Calculated properties

Compound & Symmetry & experiment & Theory & Remark & Enthalpy of formation [eV/atom] \\
\hline
AlZrN₂ & P-3m1, No. 164 & - & PET-OMat-S (machine-learned potential) & - & -1.19 \\
CoFe & C2/m & - & LDA & doubtful: it includes the strain energy of another functional's geometry & 0.04 \\
rock-salt YN & Fm-3m & formation enthalpy -71.5 kcal/mol (fcc, 298 K) & PBE & - & -1.73 \\
CuGdCeO₄ & Cmcm, No. 63 & - & r2SCAN & doubtful: it includes the strain energy of another functional's geometry & -2.93 \\